DFT results

Task: estimate the r²SCAN result for K5InMo4O16 [C2/c].
Answer: closest Mo–O contact distance 1.72 angstrom, closest In–O contact distance 2.14 angstrom and closest K–O contact distance 2.57 angstrom